crystal, space group, system, theory, ideal tensile strength in the [001] direction [GPa], tensile strain at maximum stress [%]
Fe₄Ir, R-3m, along: 0 0 1, r²SCAN, 28.1, 28